Computed values

[r2SCAN meta-GGA] Hf8PtAs4Te8 (#166): net spin moment = 0.00 μB/atom
[r2SCAN meta-GGA] iron nickel germanide (Fe3NiGe6) (#116): net spin moment = 0.20 μB/atom
[r2SCAN meta-GGA] chalcopyrite CdSiAs2: net spin moment = 0.00 μB/atom
[r2SCAN meta-GGA] zinc titanium nitride (ZnTiN2) (#26): net spin moment = 0.00 μB/atom
[r2SCAN+rVV10] Li2Pt2In intermetallic (#166): net spin moment = 0.00 μB/atom
[r2SCAN meta-GGA] nickel zinc tin germanide (Ni12Zn9Sn2Ge) (#25): net spin moment = 0.00 μB/atom
[r2SCAN0] bismuth scandium indium fluoride (BiSc7In8F48) (#148): net spin moment = 0.00 μB/atom
[r2SCAN+rVV10] CeNi3 intermetallic (#221): net spin moment = 0.00 μB/atom
[HSE06 hybrid DFT] scandium chromium tantalum oxide (ScCrTa2O8) (#44): net spin moment = 0.00 μB/atom
[r2SCAN meta-GGA] potassium hafnium niobium nitride (KHf4Nb2N9) (#5): net spin moment = 0.00 μB/atom
[r2SCAN meta-GGA] hafnium nickel boride (HfNiB) (#62): net spin moment = 0.00 μB/atom
[r2SCAN+rVV10] zinc beryllium telluride (Zn3BeTe4) (#31): net spin moment = 0.00 μB/atom